Within evGW0@PBEsol, SnGeSe₂Te₂ [P1, No. 1] is found to have a calculated band gap of 0.9 eV.
Zr₅In₃ [Cmmm, No. 65] was studied in DFT-PBEsol, where its bulk modulus B_0 equals 101 GPa.
Sc6CuTe2 [P-62m] was studied in DFT-HSE06, where its electronic density of states near the Fermi level (within about 0.4 eV) equals 0.716 states/eV per atom.
Within DFT-PBEsol, an Y₅PtAu₄(110) slab [P4/mmm, No. 123] (7.5 Å thick film) is found to have an electronic density of states near the Fermi level (within about 0.2 eV) of 0.835 states/eV per atom.